First-principles data

We ran r2SCAN shifted to the HSE06 gap on NaLi2PSe4 (I-42m) and found that its refractive index at 589 nm (across c) is 2.38 and its refractive index at 589 nm (along c) is 2.30. We ran r2SCAN shifted to the HSE06 gap on Na3U2TaN6 (C2/m) and found that its refractive index at 589 nm (perpendicular to the ab plane) is 2.22, its refractive index at 589 nm (along a) is 2.86 and its refractive index at 589 nm (along b) is 2.86. We ran r2SCAN shifted to the HSE06 gap on ScNb3Se6 (P63/mcm) and found that its refractive index at 589 nm (across c) is 4.61 and its refractive index at 589 nm (along c) is 3.75. When Ca4PSe2Br (P2/m) is calculated with r2SCAN+rVV10 shifted to the HSE06 gap, the refractive index at 589 nm (along b) is 2.49, the refractive index at 589 nm (at 38° from c) is 2.52 and the refractive index at 589 nm (at 19° from a) is 2.58. When AcIClF (R3m) is calculated with r2SCAN shifted to the HSE06 gap+SOC, the refractive index at 589 nm (across c) is 1.94 and the refractive index at 589 nm (along c) is 1.95. We ran r2SCAN shifted to the HSE06 gap on LiGa(CO3)2 (R-3) and found that its refractive index at 589 nm (across c) is 1.80 and its refractive index at 589 nm (along c) is 1.58. When GeIrSe (P21/c) is calculated with r2SCAN shifted to the HSE06 gap, the refractive index at 589 nm (along c) is 4.39, the refractive index at 589 nm (perpendicular to the bc plane) is 4.98 and the refractive index at 589 nm (along b) is 5.10. When C15H16N4O2 (Cc) is calculated with r2SCAN+rVV10 shifted to the HSE06 gap, the refractive index at 589 nm (at 47° from a) is 1.61, the refractive index at 589 nm (along b) is 1.75 and the refractive index at 589 nm (at 26° from c) is 1.83. We ran r2SCAN shifted to the HSE06 gap on LaAgCu2F8 (I-4) and found that its refractive index at 589 nm (across c) is 1.66 and its refractive index at 589 nm (along c) is 1.58. We ran r2SCAN shifted to the HSE06 gap on CsRb2Ga3F12 (R-3m) and found that its refractive index at 589 nm (across c) is 1.44 and its refractive index at 589 nm (along c) is 1.46. We ran r2SCAN shifted to the HSE06 gap on TlBi2PuO8 (C2/m) and found that its refractive index at 589 nm (at 29° from c) is 1.88, its refractive index at 589 nm (at 27° from a) is 2.49 and its refractive index at 589 nm (along b) is 2.56. We ran r2SCAN+rVV10 shifted to the HSE06 gap on TlBaTeBr (R-3m) and found that its refractive index at 589 nm (across c) is 2.72 and its refractive index at 589 nm (along c) is 2.69.